Computed values

Crystal, Space group, Theory, Result
Fe5(PO4)4, "P-1, No. 2", HSE06, maximum absolute local magnetic moment on Fe (atomic-sphere integration) 4.05 μ_B; maximum absolute local magnetic moment on O (atomic-sphere integration) 0.12 μ_B
LiZnF4, "P2_1/c, No. 14", HSE06, maximum absolute local magnetic moment on Zn (atomic-sphere integration) 0.31 μ_B; maximum absolute local magnetic moment on F (atomic-sphere integration) 0.21 μ_B
Sr2CoUO6, P21/c, HSE06, maximum absolute local magnetic moment on Co (atomic-sphere integration) 2.63 μ_B
RaFeO2Br, "Cmcm, No. 63", HSE06, maximum absolute local magnetic moment on Fe (atomic-sphere integration) 3.90 μ_B; maximum absolute local magnetic moment on O (atomic-sphere integration) 0.30 μ_B